Calculated properties

Compound  Case  Method  Remark  ¹⁷O NMR quadrupolar coupling parameter C_Q [MHz]  Electric-field-gradient (EFG) asymmetry η
InGaZnO<sub>4</sub> (amorphous, quench rate = 270 K/ps)  O atom (bonded to 2 In and 2 Ga; 2.52 Å from the defect) at interstitial H (charge +1; as a hydroxyl; nearest metals Ga at 2.4 Å, In at 2.6 Å, In at 2.8 Å, Zn at 2.9 Å and Ga at 3.1 Å)  r²SCAN  such values missed their lab check; a learned potential made the glass  -2.71  0.61